When trigonal Ga3 In1 N6 Y2 (space group #157) is calculated with DFT-PBEsol, the electron effective mass is 0.16 m_e.
When a free-standing 2D crystal of monoclinic Mo1 S3 Se1 W1 (space group #8) (number of layers: 1) is calculated with r²SCAN+D3(BJ), the electron effective mass is 0.40 m_e.
When monoclinic As1 Ga3 O12 P2 (space group #5) is calculated with DFT (LDA), the electron effective mass is 0.57 m_e.
We ran DFT-r2SCAN on trigonal Al2 As1 In1 P2 (space group #156) and found that its electron effective mass is 0.34 m_e.